Simulation summary

compound & space group & theory & result \\
\hline
UOSeBr & R3m & HSE06 hybrid DFT & calculated energy gap 1.27 eV \\
Ni2ZrSi & P63/mmc & r2SCAN meta-GGA & ΔE$_f$ -0.76 eV/atom \\